[PBEsol] cubic aluminum (Fm-3m, #225), random substitution of aluminum by magnesium, c = 12.0/100 per lattice site: shortest distance from Mg to the nearest Mg = 2.88 Å, shortest distance from Mg to the nearest Al = 2.84 Å, shortest distance from Al to the nearest Al = 2.78 Å